non-crystalline In–Ga–Zn oxide with [In]:[Ga]:[Zn] = 3:1:2, O atom (bonded to 3 In and 1 Ga; 3.90 Å from the defect) at interstitial H (charge -1; as a hydroxyl; nearest metals Ga at 2.6 Å, In at 2.7 Å, In at 2.7 Å, Zn at 2.8 Å and Zn at 2.8 Å)
functional: r2SCAN
remark: not checked against measurements; a learned potential made the glass; metals trap two of the electrons, and in HSE06 such forms are almost never as stable as charge +1; includes a lasting rearrangement of the glass; without the cell's charged background, about 0.2 eV higher per unit of positive charge; with the core hole its sign may differ
initial-state chemical shift of the O 1s binding energy from its mean in the defect-free film: -0.18 eV
initial-state O 1s core-level binding energy shift relative to the same atom in the defect-free structure: -0.20 eV

near-interface V_O in a HfO2/SiO2/Si(110) heterostructure, a-SiO2 on the top Si(110) face, 1.2 Å into the SiO2 from interface 1, site coordination 2 Si
functional: HSE06
remark: one site in one model; one charge is only metastable; the defect moves or rebonds away from this site; this method missed its lab check
0/-1 trap level above the silicon valence band edge: 1.60 eV
(0/-1) charge transition level below the CBM of Si: -0.48 eV
thermodynamic transition level ε(0/-1) relative to the valence band maximum of amorphous SiO2: 5.18 eV
trap level (0/-1) below EC of a-SiO2: 2.29 eV
thermodynamic transition level ε(0/-1) relative to the valence band maximum of amorphous HfO2: 4.46 eV
trap level (0/-1) below EC of a-HfO2: 1.10 eV

gaseous GaCl2(NH2), name: amidodichlorogallium
functional: binary-encounter-Bethe (BEB) theory on Hartree-Fock orbitals with an ωB97M-V threshold
remark: this method missed its lab check
maximum total electron ionization cross section σ_max: 11.0 Å²

amorphous phase of TeO2, reaction Te-O + HF → Te-F + H-O of one molecule with one Te-O bond, product of attack on a representative 2.13 Å Te–O bond, attacked Te initially coordinated by 4 O, leaving O by 2 Te at 132° to that bond
functional: r²SCAN+rVV10
remark: a learned potential made the glass; other bonds change too; the molecule splits at another bond first; the attacked bond doesn't fully break
q_Bader(attacked Te): 2.41 e
q_Bader(leaving O): -1.22 e
Bader charge on the F atom of the molecule: -0.75 e
q_Bader(transferred H): 0.66 e

zinc blende ZnS, Ge substitutional on Zn
functional: DD-RSH-CAM
remark: a charge may not be stable
zero-phonon transition energy for hole capture by the q = +1 defect: 2.18 eV
reorganization energy for hole capture by the q = +1 defect: 0.81 eV
mean phonon energy Eph for capture of a hole by the +1 charge state: 37 meV
S (Huang–Rhys, lower bound) for h⁺ capture at q = +1: 22.1
classical energy barrier for hole capture by multiphonon emission at charge +1: 0.58 eV
emission peak energy for radiative hole capture in charge state +1: 1.37 eV

formation of IrH(CH2CHCH2)I(CO)2 from Ir(CH2CHCH2)(CO)2 and HI by gas-phase oxidative addition
functional: transition-state theory with Eckart tunneling on CCSD(T)//ωB97X-D3(BJ)
remark: the same calculation in ωB97M-V missed its lab check on rates; overstated, as the saddle lies below the reactants; may be far slower at low pressure; its basis overbinds saddles with such heavy atoms, so the barrier is probably too low
log10(k∞/cm³ molecule⁻¹ s⁻¹) at 100 °C: -10.9
log10(k∞/cm³ molecule⁻¹ s⁻¹) at 200 °C: -11.5
log10(k∞/cm³ molecule⁻¹ s⁻¹) at 300 °C: -11.9
log10(k∞/cm³ molecule⁻¹ s⁻¹) at 400 °C: -12.1

clean NiSi(010) (Pnma setting, b the shortest axis), C atom (bonded to H and 2 C, and to Ni of the surface) of intact adsorbed Ru(EtCp)2, coverage 0.44 × 10¹⁴ cm⁻²
functional: r²SCAN+rVV10
remark: the thin slab distorts; the surface is metastable, as it has a lower form; partly dissociated, with a bond stretched by over 18%
C–H bond length: 1.08 Å
shortest C–C bond length: 1.40 Å
C-C bond length (max): 1.43 Å
C–Ni bond length to the surface: 2.38 Å
height along the surface normal, measured from the adsorbate-free slab's topmost heavy atom: 2.4 Å

otherwise clean Ge(001)-2×1, strained by −1.5% in its plane, reaction GeH3* → GeH2* + H* (decomposition of an adsorbed fragment; the group's H moves to a surface Ge atom that is three or more bonds from its site) at the two atoms of one dimer (Ge-GeH3 and Ge-H), 2.48 nm² cell
functional: transition-state theory on HSE06-D3(BJ)//r²SCAN+rVV10
remark: r2SCAN+rVV10 missed its lab check on barriers; a lower path may exist
decadic logarithm of the kinetic constant for passing over the barrier, k in s⁻¹, at 300 °C: 1.4
decadic logarithm of the kinetic constant for passing over the barrier, k in s⁻¹, at 400 °C: 3.0
decadic logarithm of the kinetic constant for passing over the barrier, k in s⁻¹, at 500 °C: 4.3